Simulation summary

silicon (space group Fd-3m) substitutionally doped with aluminum to 3.9×10²⁰ atoms/cm³ (0.781 atomic percent), regularly spaced neutral dopants, constrained to the pristine r2SCAN cell, no SO coupling; TASK on r2SCAN geometries (remark: not checked against measurements); hole Fermi energy (E<sub>v</sub> − E<sub>F</sub>) with the acceptors replaced by host atoms and their holes compensated by jellium 0.187 eV
C-substituted GaAs (F-43m, As-site dopant fraction 6.25%, dopant concentration 1.4×10²¹ cm⁻³), regularly spaced neutral dopants, constrained to the pristine r2SCAN cell, no SO coupling; HSE06 on r2SCAN geometries (remark: not checked against measurements); energy of the VBM above the Fermi level for the undoped host at the same hole concentration, assuming rigid bands 0.354 eV; N(E<sub>F</sub>) of the undoped host with rigid bands at the same hole concentration 6.2e+21 per eV per cm³
Si3Ge (P-4m2) with Ga on 2.08% of the Si sites (7.5×10²⁰ cm⁻³), ordered alloy, periodic array of neutral dopants, site beside 2 Si and 2 Ge, at the undoped r2SCAN lattice, site symmetry mm2, no spin-orbit coupling; HSE06 on r2SCAN geometries (remark: not checked against measurements; another form is close in energy, and other methods may prefer it); E<sub>VBM</sub> − E<sub>F</sub> 0.278 eV; depth of the Fermi level below the CBM 1.090 eV
Si<sub>3</sub>Ge (P-4m2) containing 1.5×10²¹ Ga atoms/cm³ in place of 12.5% of the Ge atoms, long-range-ordered alloy, regularly spaced neutral dopants, constrained to the pristine r2SCAN cell, no SO coupling; DFT (r2SCAN) (remark: not checked against measurements); hole Fermi energy (E<sub>v</sub> − E<sub>F</sub>) with the acceptors replaced by host atoms and their holes compensated by jellium 0.428 eV
gallium-doped 4H-SiC (P6_3mc) containing 1.3×10²¹ cm⁻³ of substitutional Ga_Si (2.78% of that sublattice), periodic supercell, dopant charge state q = 0, h site next to 4 C, undoped r2SCAN cell parameters, site point group 3m, SOC not included; LAK on r2SCAN geometries (remark: not checked against measurements; another form is close in energy, and other methods may prefer it); hole Fermi energy (E<sub>v</sub> − E<sub>F</sub>) with the acceptors replaced by host atoms and their holes compensated by jellium 0.199 eV
silicon (space group Fd-3m) substitutionally doped with gallium to 2.3×10²⁰ atoms/cm³ (0.463 atomic percent), regularly spaced neutral dopants, constrained to the pristine r2SCAN cell, no SO coupling; TASK on r2SCAN geometries (remark: not checked against measurements); energy of the VBM above the Fermi level for the undoped host at the same hole concentration, assuming rigid bands 0.133 eV; N(E<sub>F</sub>) of the undoped host with rigid bands at the same hole concentration 2.7e+21 per eV per cm³
silicon (space group Fd-3m) substitutionally doped with gallium to 3.9×10²⁰ atoms/cm³ (0.781 atomic percent), regularly spaced neutral dopants, constrained to the pristine r2SCAN cell, no SO coupling; TASK on r2SCAN geometries (remark: not checked against measurements); energy of the VBM above the Fermi level for the undoped host at the same hole concentration, assuming rigid bands 0.187 eV; N(E<sub>F</sub>) of the undoped host with rigid bands at the same hole concentration 3.2e+21 per eV per cm³
4H-SiC (P63mc) with In on 2.08% of the Si sites (1.0×10²¹ cm⁻³), periodic array of neutral dopants, site beside 4 C (hexagonal), at the undoped r2SCAN lattice, site symmetry 3m, no spin-orbit coupling; TASK on r2SCAN geometries (remark: not checked against measurements; another form is close in energy, and other methods may prefer it); energy of the VBM above the Fermi level for the undoped host at the same hole concentration, assuming rigid bands 0.168 eV; N(E<sub>F</sub>) of the undoped host with rigid bands at the same hole concentration 9e+21 per eV per cm³
4H-SiC:B (P63mc, 0.781% of Si sites, [B] = 3.8×10²⁰ cm⁻³), periodic supercell, dopant charge state q = 0, h site next to 4 C, undoped r2SCAN cell parameters, site point group 3m, SOC not included; DFT (r2SCAN) (remark: not checked against measurements; another form is close in energy, and other methods may prefer it); E<sub>VBM</sub> − E<sub>F</sub> 0.077 eV; depth of the Fermi level below the CBM 2.628 eV
2H-WSe2 (P63/mmc) with Ta on 4.17% of the W sites (6.7×10²⁰ cm⁻³), bulk layered crystal, periodic array of neutral dopants, at the undoped r2SCAN+rVV10 lattice, no spin-orbit coupling; HSE06 on r2SCAN+rVV10 geometries (remark: not checked against measurements; the sampled k-points may miss some valleys); E<sub>VBM</sub> − E<sub>F</sub> 0.276 eV; depth of the Fermi level below the CBM 1.703 eV
2H-WS<sub>2</sub> (space group P63/mmc) with V replacing 4.17% of the W atoms (7.7×10²⁰ cm⁻³), bulk layered structure, periodically repeated neutral impurities, r2SCAN+rVV10 lattice of the pure host, spin-orbit coupling not included; LAK on r2SCAN+rVV10 geometries (remark: not checked against measurements); hole Fermi energy (E<sub>v</sub> − E<sub>F</sub>) with the acceptors replaced by host atoms and their holes compensated by jellium 0.437 eV
2H-MoS2 (P63/mmc) with P on 1% of the S sites (3.7×10²⁰ cm⁻³), bulk layered crystal, periodic array of neutral dopants, at the undoped r2SCAN+rVV10 lattice, no spin-orbit coupling; LAK on r2SCAN+rVV10 geometries (remark: not checked against measurements); E<sub>VBM</sub> − E<sub>F</sub> 0.220 eV; depth of the Fermi level below the CBM 1.262 eV
germanium (space group Fd-3m) substitutionally doped with indium to 2.0×10²⁰ atoms/cm³ (0.463 atomic percent), regularly spaced neutral dopants, constrained to the pristine r2SCAN cell, no SO coupling, CBM assigned to the L point; LAK on r2SCAN geometries (remark: not checked against measurements); hole Fermi energy (E<sub>v</sub> − E<sub>F</sub>) with the acceptors replaced by host atoms and their holes compensated by jellium 0.150 eV
silicon (space group Fd-3m) substitutionally doped with thallium to 7.7×10²⁰ atoms/cm³ (1.56 atomic percent), regularly spaced neutral dopants, constrained to the pristine r2SCAN cell, no SO coupling; DFT (r2SCAN) (remark: not checked against measurements); energy of the VBM above the Fermi level for the undoped host at the same hole concentration, assuming rigid bands 0.257 eV; N(E<sub>F</sub>) of the undoped host with rigid bands at the same hole concentration 4.7e+21 per eV per cm³
boron-doped 4H-SiC (P6_3mc) containing 1.0×10²¹ cm⁻³ of substitutional B_Si (2.08% of that sublattice), periodic supercell, dopant charge state q = 0, h site next to 4 C, undoped r2SCAN cell parameters, site point group 3m, SOC not included; DFT (r2SCAN) (remark: not checked against measurements; another form is close in energy, and other methods may prefer it); E<sub>VBM</sub> − E<sub>F</sub> 0.157 eV; depth of the Fermi level below the CBM 2.736 eV
Al-doped Ge (Fd-3m, 3.12 at.% substitutional Al, 1.4×10²¹ cm⁻³), regularly spaced neutral dopants, constrained to the pristine r2SCAN cell, no SO coupling, CBM assigned to the L point; TASK on r2SCAN geometries (remark: not checked against measurements); energy of the VBM above the Fermi level for the undoped host at the same hole concentration, assuming rigid bands 0.543 eV; N(E<sub>F</sub>) of the undoped host with rigid bands at the same hole concentration 4.4e+21 per eV per cm³
cadmium-doped InP (F-43m) with a dopant concentration of 7.3×10²⁰ atoms/cm³ (3.7% of the indium replaced), periodically arranged neutral impurities, cell dimensions from r2SCAN+rVV10 for the undoped crystal, no spin-orbit interaction; TASK on r2SCAN geometries (remark: not checked against measurements); energy of the VBM above the Fermi level for the undoped host at the same hole concentration, assuming rigid bands 0.205 eV; N(E<sub>F</sub>) of the undoped host with rigid bands at the same hole concentration 5.5e+21 per eV per cm³
B-substituted SiGe (F-43m, Ge-site dopant fraction 6.25%, dopant concentration 1.5×10²¹ cm⁻³), long-range-ordered alloy, regularly spaced neutral dopants, constrained to the pristine r2SCAN cell, no SO coupling; HSE06 on r2SCAN geometries (remark: not checked against measurements); energy of the VBM above the Fermi level for the undoped host at the same hole concentration, assuming rigid bands 0.446 eV; N(E<sub>F</sub>) of the undoped host with rigid bands at the same hole concentration 5.4e+21 per eV per cm³
2H-WS<sub>2</sub> (space group P63/mmc) with As replacing 2.08% of the S atoms (7.7×10²⁰ cm⁻³), bulk layered structure, periodically repeated neutral impurities, r2SCAN+rVV10 lattice of the pure host, spin-orbit coupling not included; LAK on r2SCAN+rVV10 geometries (remark: not checked against measurements); energy of the VBM above the Fermi level for the undoped host at the same hole concentration, assuming rigid bands 0.437 eV; N(E<sub>F</sub>) of the undoped host with rigid bands at the same hole concentration 3e+21 per eV per cm³
indium-doped SiGe (F-43m) with a dopant concentration of 7.3×10²⁰ atoms/cm³ (3.12% of the silicon replaced), long-range-ordered alloy, regularly spaced neutral dopants, constrained to the pristine r2SCAN cell, no SO coupling; DFT (r2SCAN) (remark: not checked against measurements); energy of the VBM above the Fermi level for the undoped host at the same hole concentration, assuming rigid bands 0.296 eV; N(E<sub>F</sub>) of the undoped host with rigid bands at the same hole concentration 4e+21 per eV per cm³
2H-WS<sub>2</sub> (space group P63/mmc) with P replacing 2.08% of the S atoms (7.7×10²⁰ cm⁻³), bulk layered structure, periodically repeated neutral impurities, r2SCAN+rVV10 lattice of the pure host, spin-orbit coupling not included; HSE06 on r2SCAN+rVV10 geometries (remark: not checked against measurements); hole Fermi energy (E<sub>v</sub> − E<sub>F</sub>) with the acceptors replaced by host atoms and their holes compensated by jellium 0.469 eV
Si<sub>3</sub>Ge (P-4m2) with a substitutional B concentration of 7.5×10²⁰/cm³ (6.25% of Ge lattice sites), long-range-ordered alloy, regularly spaced neutral dopants, constrained to the pristine r2SCAN cell, no SO coupling; LAK on r2SCAN geometries (remark: not checked against measurements); E<sub>VBM</sub> − E<sub>F</sub> 0.271 eV; depth of the Fermi level below the CBM 1.209 eV
hexagonal WSe<sub>2</sub> (2H, P63/mmc) with 12.5% Ta occupancy of the W site (2.0×10²¹ Ta atoms/cm³), bulk layered structure, periodically repeated neutral impurities, r2SCAN+rVV10 lattice of the pure host, spin-orbit coupling not included; HSE06 on r2SCAN+rVV10 geometries (remark: not checked against measurements); energy of the VBM above the Fermi level for the undoped host at the same hole concentration, assuming rigid bands 0.462 eV; N(E<sub>F</sub>) of the undoped host with rigid bands at the same hole concentration 1.1e+22 per eV per cm³
2H-MoSe<sub>2</sub> (space group P63/mmc) with Ta replacing 3.12% of the Mo atoms (5.0×10²⁰ cm⁻³), bulk layered structure, periodically repeated neutral impurities, r2SCAN+rVV10 lattice of the pure host, spin-orbit coupling not included; LAK on r2SCAN+rVV10 geometries (remark: not checked against measurements; the sampled k-points may miss some valleys); hole Fermi energy (E<sub>v</sub> − E<sub>F</sub>) with the acceptors replaced by host atoms and their holes compensated by jellium 0.243 eV
gallium-doped SiGe (F-43m) with a dopant concentration of 7.3×10²⁰ atoms/cm³ (3.12% of the germanium replaced), long-range-ordered alloy, regularly spaced neutral dopants, constrained to the pristine r2SCAN cell, no SO coupling; LAK on r2SCAN geometries (remark: not checked against measurements); energy of the VBM above the Fermi level for the undoped host at the same hole concentration, assuming rigid bands 0.289 eV; N(E<sub>F</sub>) of the undoped host with rigid bands at the same hole concentration 4.1e+21 per eV per cm³
2H-WS<sub>2</sub> (space group P63/mmc) with Ta replacing 4.17% of the W atoms (7.7×10²⁰ cm⁻³), bulk layered structure, periodically repeated neutral impurities, r2SCAN+rVV10 lattice of the pure host, spin-orbit coupling not included; TASK on r2SCAN+rVV10 geometries (remark: not checked against measurements); E<sub>VBM</sub> − E<sub>F</sub> 0.409 eV; depth of the Fermi level below the CBM 1.722 eV
gallium-doped SiGe (F-43m) with a dopant concentration of 2.2×10²⁰ atoms/cm³ (0.926% of the germanium replaced), long-range-ordered alloy, regularly spaced neutral dopants, constrained to the pristine r2SCAN cell, no SO coupling; LAK on r2SCAN geometries (remark: not checked against measurements); hole Fermi energy (E<sub>v</sub> − E<sub>F</sub>) with the acceptors replaced by host atoms and their holes compensated by jellium 0.134 eV
Si (Fd-3m) with In on 1.56% of the Si sites (7.7×10²⁰ cm⁻³), periodic array of neutral dopants, at the undoped r2SCAN lattice, no spin-orbit coupling; HSE06 on r2SCAN geometries (remark: not checked against measurements); E<sub>VBM</sub> − E<sub>F</sub> 0.229 eV; depth of the Fermi level below the CBM 1.195 eV
3C-SiC (F-43m) with Ga on 3.7% of the Si sites (1.8×10²¹ cm⁻³), periodic array of neutral dopants, at the undoped r2SCAN lattice, no spin-orbit coupling; LAK on r2SCAN geometries (remark: not checked against measurements); energy of the VBM above the Fermi level for the undoped host at the same hole concentration, assuming rigid bands 0.184 eV; N(E<sub>F</sub>) of the undoped host with rigid bands at the same hole concentration 1.4e+22 per eV per cm³
Si3Ge (P-4m2) with B on 2.08% of the Ge sites (2.5×10²⁰ cm⁻³), ordered alloy, periodic array of neutral dopants, at the undoped r2SCAN lattice, no spin-orbit coupling; TASK on r2SCAN geometries (remark: not checked against measurements); E<sub>VBM</sub> − E<sub>F</sub> 0.162 eV; depth of the Fermi level below the CBM 0.916 eV
GaN (P63mc) with Mg on 2.08% of the Ga sites (9.2×10²⁰ cm⁻³), periodic array of neutral dopants, at the undoped r2SCAN lattice, no spin-orbit coupling; HSE06 on r2SCAN geometries (remark: not checked against measurements); hole Fermi energy (E<sub>v</sub> − E<sub>F</sub>) with the acceptors replaced by host atoms and their holes compensated by jellium 0.148 eV
2H-MoS<sub>2</sub> (space group P63/mmc) with Nb replacing 4.17% of the Mo atoms (7.7×10²⁰ cm⁻³), bulk layered structure, periodically repeated neutral impurities, r2SCAN+rVV10 lattice of the pure host, spin-orbit coupling not included; LAK on r2SCAN+rVV10 geometries (remark: not checked against measurements); hole Fermi energy (E<sub>v</sub> − E<sub>F</sub>) with the acceptors replaced by host atoms and their holes compensated by jellium 0.385 eV